Simulation summary

We ran rVV10 on VSnTeS2Se [Cm, monoclinic] and found that its magnetic moment is 0.2 μB per atom.
When Mg5SnS5Se [Pm, monoclinic] is calculated with PET-OMat-S (machine-learned potential), the GH is 40.70 GPa, the Young's modulus (Voigt–Reuss–Hill average) is 101.3 GPa, the νH is 0.244, the isotropic aggregate VP is 5.967 km/s, the transverse sound velocity vt of the polycrystalline aggregate is 3.471 km/s and the Debye temperature derived from elastic moduli is 424.9 K.